LDA on r²SCAN geometries predicts that the deformation-type intrinsic stacking fault (I2) on (0001) in InN (No. 186) (3% tensile strain normal to the plane, including the work done against the constant normal stress) has a step in an electron's potential energy across the fault (going towards the cation face) of -0.121 eV.

HSE06 on r²SCAN geometries predicts that the (111) ISF in BAs (No. 216) has a step in an electron's potential energy across the fault (going towards the cation face) of -0.067 eV.

PBEsol on r²SCAN geometries gives the 3-layer microtwin on (111) in BN (No. 216) (for the pair of bounding faces) a step in an electron's potential energy across the fault (going towards the cation face) of 0.080 eV.

PBEsol on r²SCAN geometries predicts that the I2 stacking fault on (0001) in GaAs (P63mc) has a step in an electron's potential energy across the fault (going towards the cation face) of 0.003 eV.

PBEsol on r²SCAN geometries gives the extrinsic stacking fault on (0001) in InAs (P63mc) a step in an electron's potential energy across the fault (going towards the cation face) of -0.022 eV.

LDA on r²SCAN geometries gives the coherent twin boundary with (111) as the twin plane in GaSb (No. 216) (rotational twin, under 2% in-plane biaxial compression) a step in an electron's potential energy across the fault (going towards the cation face) of -0.015 eV.

PBEsol on r²SCAN geometries predicts that the coherent twin boundary with (111) as the twin plane in CdTe (No. 216) (rotation-type twin, compressed by 3% perpendicular to the fault plane, constant-stress enthalpy including the work term) has a step in an electron's potential energy across the fault (going towards the cation face) of 0.007 eV.

HSE06 on r²SCAN geometries gives the (6,2) DSSF on (0001) in SiC (No. 186) (4H crystal, layers counted towards the silicon face in Zhdanov notation, 3% elongation along the plane normal, stress kept at that value and its work included in the energy) a step in an electron's potential energy across the fault (going towards the cation face) of -0.192 eV.

LDA on r²SCAN geometries gives the (111) ISF in ZnSe (No. 216) a step in an electron's potential energy across the fault (going towards the cation face) of 0.001 eV.

PBEsol on r²SCAN geometries gives the (0001) intrinsic stacking fault with ...ABABCBCB... stacking in AlN (No. 186) (3% tensile strain normal to the plane, including the work done against the constant normal stress) a step in an electron's potential energy across the fault (going towards the cation face) of -0.198 eV.

PBEsol on r²SCAN geometries predicts that the 3-layer microtwin on (111) in InP (No. 216) (for the pair of bounding faces) has a step in an electron's potential energy across the fault (going towards the cation face) of 0.023 eV.

LDA on r²SCAN geometries gives the coherent twin boundary with (111) as the twin plane in InSb (No. 216) (rotation-type twin, compressed by 3% perpendicular to the fault plane, constant-stress enthalpy including the work term) a step in an electron's potential energy across the fault (going towards the cation face) of 0.000 eV.

PBEsol on r²SCAN geometries gives the (111) ISF in BP (No. 216) a step in an electron's potential energy across the fault (going towards the cation face) of -0.100 eV.

LDA on r²SCAN geometries gives the coherent twin boundary with (111) as the twin plane in BeSe (No. 216) (rotation twin) a step in an electron's potential energy across the fault (going towards the cation face) of -0.011 eV.

PBEsol on r²SCAN geometries gives the (111) ISF in AlP (No. 216) a step in an electron's potential energy across the fault (going towards the cation face) of 0.065 eV.

LDA on r²SCAN geometries predicts that the cubic stacking inclusion, four layers thick, on (0001) in ZnO (No. 186) (for the pair of bounding faces) has a step in an electron's potential energy across the fault (going towards the cation face) of -0.291 eV.

LDA on r²SCAN geometries predicts that the (111) ISF in GaP (No. 216) (3% tensile strain normal to the plane, including the work done against the constant normal stress) has a step in an electron's potential energy across the fault (going towards the cation face) of -0.013 eV.